Computed values

- Hf$_{2}$Zr$_{3}$Rh (space group R$\bar{3}$m, No. 166), using the Hf$_{2}$Ti$_{3}$Rh cell parameters: sX-LDA density of states within about 0.2 eV of the Fermi energy 0.837 states/eV per atom
- ZrHf2C2 (space group Immm): DFT (r2SCAN) density of states within about 0.2 eV of the Fermi energy 0.422 states/eV per atom, direction-averaged Drude plasma frequency 4.226 eV, directionally averaged resistivity–mean free path product 14.29 10⁻¹⁶ Ω m²
- ordered Ta$_{0.5}$Nb$_{0.5}$Pt (space group C2/m, No. 12): DFT-LDA density of states within about 0.2 eV of the Fermi energy 0.808 states/eV per atom
- kotulskite (palladium monotelluride) (space group P6$_{3}$/mmc, No. 194), under biaxial strain of +0.5% in the (0001) plane: DFT (r2SCAN) density of states within about 0.2 eV of the Fermi energy 0.516 states/eV per atom, average electron speed at the Fermi level 5.810 10⁵ m/s, strain energy E$_{s}$ 0.513 meV atom⁻¹, average in-plane stress (σ$_{xx}$ + σ$_{yy}$)/2 (tensile > 0) 0.794 GPa